Calculated properties

formula, space group, case, theory, remark, result
GaAlO3, "Cm, #8", "neutral O monovacancy (V_{O}) (site 1 of 9), 30-atom cell, chemical potentials of the pure elements", MACE-MPA-0 (machine-learned potential), -, defect formation energy 5.16 eV
InAl5N3P3, "P3m1, #156", "Sb-on-P substitution (Sb_{P}) (next to 3 Al and 1 In), substituted fraction x = 1/12", r2SCAN-L, doubtful: it includes the strain energy of another functional's geometry, substitution energy 2.45 eV
Pb3SnSe4, "I4/mmm, #139", "(100) facet, d_slab = 12.1 Å", GGA-PBEsol, -, surface energy 0.18 J/m2
RbK2SbBr6, "R3, #146", "neutral Sb monovacancy (V_{Sb}), 40-atom cell, chemical potentials of the pure elements", r2SCAN+D3(BJ), -, defect formation energy 5.15 eV
Ti3Sn, I4/mmm, "Nb substituting for Ti (site 1 of 2), 1 in 27", HSE06, -, substitution energy 0.40 eV
Hf4NbZn5, "P4/mmm, #123", -, mBEEF, -, density of states within about 0.4 eV of the Fermi level 0.529 states/eV per atom
MnFe5CoNi5, "P4mm, #99", -, GGA-PBEsol, -, lattice constant a 2.452 Å; lattice constant c 21.17 Å
niobium oxydibromide (NbOBr2), "C2, #5", "sheet, 1 monolayer", HISS, -, computed band gap 2.34 eV
La3Pd, "Pnma, #62", "(100) facet, d_slab = 10.8 Å", TASK, -, density of states within about 0.2 eV of the Fermi level 1.125 states/eV per atom
CuGe2P3, "Cc, #9", "neutral Ge on the P site (Ge_{P}) (site 2 of 3), 36-atom cell, chemical potentials of the pure elements", r²SCAN, -, defect formation energy 0.64 eV
Mg4IrCu2, R-3m, "(0001) surface, 7.0 Å film", GGA-PBEsol, -, density of states within about 0.2 eV of the Fermi level 0.632 states/eV per atom
SrY2Sn9, "P4/mmm, #123", "neutral Sn monovacancy (V_{Sn}) (site 4 of 4), 24-atom simulation cell", r²SCAN, -, density of states within about 0.4 eV of the Fermi level 0.448 states/eV per atom